First-principles data

PBEsol predicts that W substituting for Sc in YSc2InN (P2/m) (1 in 12) has a density of electronic states g(E) within roughly 0.4 eV on either side of the Fermi level of 0.498 states/eV per atom.
rev-vdW-DF2 gives the (110) surface of Pb5S3Se2 (I4/mmm) (12.0 Å film) a valence band maximum below the vacuum level of 4.5 eV.
PBEsol gives an O$_{F}$ center (site 3 of 3) in CaVF$_{5}$ (C2/c, #15) (sublattice concentration 1/20) a total spin moment m$_{s}$ of the cell of 7 μ_B and a largest local spin magnetic moment μ$_{spin}$ of 1.574 μ_B.
r2SCAN gives the P$_{4}$N$_{6}$O (010) surface (Pnnm, #58) (film 10.3 angstroms in thickness) a calculated bandgap energy of 2.7 eV.
r2SCAN+D3(BJ) gives a Sc$_{V}$ center in 1T-VS$_{2}$ (sublattice concentration 1/9) a unit cell dimension a of 3.281 angstrom, a c-axis lattice parameter of 5.715 angstrom, a ⟨d$_{NN}$⟩ (dopant site, 6-fold coordination) of 2.476 angstrom and a relative change in volume per atom of 2.396 %.
r2SCAN predicts that the SrCoNi$_{2}$ (11$\bar{2}$0) surface (R$\bar{3}$m, #166) (film 8.0 angstroms in thickness) has an electron work function of 3.4 eV.
r2SCAN gives the (101) surface of Mg2La3Ag (P4/mmm) (11.0 Å film) a surface energy per unit area of 0.9 J m-2.
r2SCAN gives an Al$_{Co}$ center in Y$_{2}$CoAg (P4/mmm, #123) (sublattice concentration 1/8) (remark: doubtful) a total spin moment m$_{s}$ of the cell of 5.019 μ_B.